First-principles data

Within HSE06, O_i near the a-HfO$_2$/a-Al$_2$O$_3$ interface (4.4 Å deep in the a-HfO$_2$ layer measured from interface 2, with bonds to 1 Hf and 2 O when charged +2, and to 3 Hf when charged -2) (remark: one site in one model; one charge is only metastable; the glass itself may hold the carrier; this method missed its lab check) is found to have an E(+2/+1) − E$_V$, with E$_V$ of amorphous HfO$_2$ of -0.06 eV, a conduction band minimum of amorphous HfO$_2$ minus the (+2/+1) charge transition level of 5.62 eV, an E(+2/+1) − E$_V$, with E$_V$ of amorphous Al$_2$O$_3$ of -0.33 eV and a conduction band minimum of amorphous Al$_2$O$_3$ minus the (+2/+1) charge transition level of 5.76 eV. Within r2SCAN, an O atom (bonded to 3 Ga; 2.63 Å from the defect) at an O vacancy holding one H (charge +1; as H on metal; the missing O was bonded to 3 Ga; nearest metals Ga at 1.6 Å, Ga at 2.8 Å, Ga at 3.0 Å, Ga at 3.1 Å and Ga at 3.3 Å) in a-Ga$_2$O$_3$ (remark: such values missed their lab check; a learned potential made the glass) is found to have a ¹⁷O quadrupole coupling constant (C_Q) of 5.33 MHz and an EFG tensor asymmetry of 0.57.